Simulation summary

CuGaSTe (Pm) / PBE+D3(BJ) / average interlayer distance d: 8.267 angstrom